Simulation summary

When La2Pt2O7 (space group Fd-3m) is calculated with GW (G₀W₀@r²SCAN), the calculated VBM–CBM gap is 2.38 eV. We ran HSE on CrSrCsF6 (space group Imma) and found that its calculated VBM–CBM gap is 5.25 eV.